Calculated properties

When Cr3O4 [I41/amd] is calculated with r2SCAN+U, the density is 5.02 g/cm³ and the energy above competing phases is 81 meV/atom. We ran r2SCAN+rVV10 on BiCd2SbI4 [R3m] and found that its density is 6.07 g/cm³, its energy above competing phases is 31 meV/atom and its cohesive energy is 2.23 eV/atom. When Fe3Co2Ga3 [Cmmm] is calculated with r2SCAN, the density is 8.53 g/cm³, the energy above competing phases is 111 meV/atom, the cohesive energy is 4.06 eV/atom and the states at Fermi level is 0.62 per eV per atom. When TiSiO4 [I41/amd] is calculated with r2SCAN+U, the density is 3.99 g/cm³. We ran rev-vdW-DF2 on GaAsS3 [Cmc2_1] and found that its density is 3.68 g/cm³ and its energy above competing phases is 40 meV/atom. We ran r2SCAN on osmium(VI) oxide (OsO3) [Pm-3m] and found that its density is 7.63 g/cm³, its energy above competing phases is 7 meV/atom, its cohesive energy is 5.21 eV/atom and its states at Fermi level is 0.37 per eV per atom. When CuIn3Se5 [P1] is calculated with r2SCAN+rVV10, the density is 5.55 g/cm³, the energy above competing phases is 4 meV/atom and the cohesive energy is 3.45 eV/atom. We ran r2SCAN on Mg4B7F [P-3m1] and found that its density is 2.69 g/cm³, its energy above competing phases is 41 meV/atom, its cohesive energy is 4.85 eV/atom and its states at Fermi level is 0.17 per eV per atom. When Li3NiIr5Zn [Cm] is calculated with r2SCAN, the density is 13.89 g/cm³ and the states at Fermi level is 0.432 per eV per atom. When Pb4HfTi3O12 [I4mm] is calculated with r2SCAN, the density is 8.40 g/cm³, the energy above competing phases is 14 meV/atom and the cohesive energy is 5.88 eV/atom. We ran r2SCAN on K3LiGeO4 [Pbca] and found that its density is 2.96 g/cm³, its energy above competing phases is 53 meV/atom and its cohesive energy is 4.02 eV/atom. When HfWCo2Si2 [P-4m2] is calculated with r2SCAN, the density is 10.08 g/cm³, the energy above competing phases is 91 meV/atom and the cohesive energy is 6.02 eV/atom. When HgSi2O5 [P2_1/c] is calculated with r2SCAN, the density is 4.38 g/cm³, the energy above competing phases is 33 meV/atom and the cohesive energy is 5.33 eV/atom. We ran r2SCAN on disilver selenide (Ag2Se) [I4_132] and found that its density is 7.80 g/cm³, its energy above competing phases is -58 meV/atom and its cohesive energy is 2.89 eV/atom. In the lab, Ag2Se (P212121) shows a density of 8.187 g/cm³ and a cohesive energy of 2.91 eV per atom (heats of formation). When Cs5NiO4 [Pbca] is calculated with r2SCAN+U, the density is 4.92 g/cm³ and the energy above competing phases is 33 meV/atom. We ran r2SCAN+rVV10 on sodium tetrachlorobismuthate (NaBiCl4) [P2/c] and found that its density is 3.75 g/cm³, its energy above competing phases is 6 meV/atom and its cohesive energy is 3.00 eV/atom. We ran r2SCAN on CrNb2O6 [P4_2/mnm] and found that its density is 5.53 g/cm³, its energy above competing phases is 5 meV/atom and its cohesive energy is 6.45 eV/atom. When CaPr2Y2Zn3 [P4/mmm] is calculated with r2SCAN, the density is 5.24 g/cm³, the energy above competing phases is 19 meV/atom and the states at Fermi level is 0.87 per eV per atom. We ran r2SCAN+rVV10 on Ge6Sb3As [Pm] and found that its density is 5.45 g/cm³, its energy above competing phases is 69 meV/atom and its cohesive energy is 3.52 eV/atom. We ran r2SCAN+rVV10 on KC4 [Immm] and found that its density is 1.52 g/cm³, its energy above competing phases is 10 meV/atom, its cohesive energy is 6.38 eV/atom and its states at Fermi level is 0.29 per eV per atom. We ran r2SCAN on HfZrAl6 [I4/mmm] and found that its density is 5.23 g/cm³, its energy above competing phases is 7 meV/atom, its cohesive energy is 4.68 eV/atom and its states at Fermi level is 0.23 per eV per atom. We ran r2SCAN+rVV10 on Ag3CuI4 [P-43m] and found that its density is 5.72 g/cm³, its energy above competing phases is 28 meV/atom and its cohesive energy is 2.65 eV/atom. We ran PBEsol on TlLa2VMo2O12 [C2/c] and found that its density is 5.88 g/cm³ and its energy above competing phases is 28 meV/atom. We ran r2SCAN+rVV10 on Ta2Ru4CdGe [I4_1/amd] and found that its density is 13.19 g/cm³, its cohesive energy is 6.50 eV/atom and its states at Fermi level is 0.049 per eV per atom.